Calculated properties

According to LAK on r2SCAN geometries, an In atom (bonded to 6 O; 3.88 Å from the defect) at interstitial H (charge -1; as H on metal; nearest metals Ga at 1.6 Å, In at 2.3 Å, Zn at 2.7 Å, In at 2.8 Å and In at 3.3 Å) in In-Ga-Zn oxide (amorphous, 3:2:1 metal atomic ratio) (remark: such values missed their lab check, which had only other elements; a learned potential made the glass; usually not the lowest form at this charge) has an indium-115 quadrupolar coupling C_Q of -292 MHz.
At the DFT (r2SCAN) level, an In atom (bonded to 4 O and 1 H; to 5 O without the defect; 1.89 Å from the defect) at an O vacancy holding one H (charge -1; as H on metal; the missing O was bonded to 3 In and 1 Ga; nearest metals In at 1.9 Å, In at 2.0 Å, Ga at 2.1 Å, In at 2.7 Å and Ga at 3.7 Å) in amorphous ternary oxide containing indium and gallium in a mole ratio of 3 to 1 (remark: such values missed their lab check, which had only other elements; a learned potential made the glass; it may ionize in a larger cell; metals trap two of the electrons, and in HSE06 such forms are almost never as stable as charge +1) shows an indium-115 quadrupolar coupling C_Q of 231 MHz and a quadrupolar asymmetry parameter ηQ of 0.33.